DFT (r2SCAN) predicts that CsCl-type GdAl has a net magnetic moment μ of 0.00 μB per atom.
hybrid DFT (HSE06) gives KBS₂O₈ (P1, no. 1) a net magnetic moment μ of 0.00 μB per atom.
r²SCAN+rVV10 gives FeAlO₃(OH) (C2/m, no. 12) a net magnetic moment μ of 0.00 μB per atom.
r²SCAN+rVV10 gives RbLaTiO₄ (P4/nmm, no. 129) a net magnetic moment μ of 0.00 μB per atom.
DFT (r2SCAN) predicts that Zr8O3 (I4/mmm) has a net magnetic moment μ of 0.00 μB per atom.
DFT (r2SCAN) predicts that Ta₃C₂N (R3̄m, no. 166) has a net magnetic moment μ of 0.00 μB per atom.
DFT-PBEsol predicts that ThAs (Fm-3m) has a net magnetic moment μ of 0.00 μB per atom.
DFT (r2SCAN) predicts that proustite Ag₃AsS₃ has a net magnetic moment μ of 0.00 μB per atom.
r²SCAN+rVV10 predicts that La₃Ag₃As₄ (R3̄m, no. 166) has a net magnetic moment μ of 0.00 μB per atom.
DFT (r2SCAN) gives Ac₂ZnHfO₆ (I4/m, no. 87) a net magnetic moment μ of 0.00 μB per atom.
r²SCAN+D4 gives (POBr₃)(P₄O₈) (P1, no. 1) a net magnetic moment μ of 0.00 μB per atom.
hybrid DFT (HSE06) predicts that KSrTaO₄ (P3m1, no. 156) has a net magnetic moment μ of 0.00 μB per atom.
DFT-PBE gives ScFe₃Co₂ (P6/mmm, no. 191) a net magnetic moment μ of 1.57 μB per atom.
r²SCAN+rVV10 gives NaLiAg₂Cl₄ (P3m1, no. 156) a net magnetic moment μ of 0.00 μB per atom.
DFT-PBE gives LaWBO₆ (P2₁, no. 4) a net magnetic moment μ of 0.00 μB per atom.
DFT (r2SCAN) gives GdBi₂ (C2/m, no. 12) a net magnetic moment μ of 0.00 μB per atom.